Computed values

Formula  System  Theory  Remark  Result
(001) surface of tetragonal (P42/nmc) Hf0.5Zr0.5O2  indexed on the primitive cell, with water at a chemical potential of -1.0 eV from a free molecule's energy at 0 K, lowest termination found  r2SCAN+rVV10  this method missed its lab check  surface energy 1.14 J/m²
polar orthorhombic (Pca2_1) ZrO₂, Gd on 6.25% of cation sites, Ge on 3.12% of cation sites, compensating O vacancies on 1.56% of O sites  stress-free, one quasi-random Zr29Gd2GeO63 cell, uniform polarization reversal with oxygen crossing the cation planes, through Pbcm  LDA  not checked against measurements  switching barrier 120.9 meV per formula unit; energy of the reversed state relative to the start, with the dopants left in place 7.5 meV per formula unit; spontaneous polarization (half the charge switched along c) 70.4 μC/cm²
the reaction MoO(NH3)(OH)* → MoO(NH2)(OH)* + H* on Mo/N-terminated β-Mo2N(001)  -  harmonic transition-state theory on rev-vdW-DF2  this method missed its lab check on barriers; the barrier may be too low, as DFT didn't follow the whole path  log10 of the forward rate constant in s⁻¹ (200 °C) 2.1; log10 of the forward rate constant in s⁻¹ (300 °C) 3.9; log10 of the forward rate constant in s⁻¹ (400 °C) 5.1; log10 of the backward rate constant in s⁻¹ (300 °C, per site at unit coverages) 0.6
a Si dangling bond (backed by two Si and one O) near the interface of SiO2 on Si0.75Ge0.25(001) strained to Si  0.8 Å into the Si0.75Ge0.25 from interface 2  HSE06  one site in one model; this method missed its lab check  isotropic Si-29 hyperfine coupling of the atom with the most spin (charge state 0) -474.5 MHz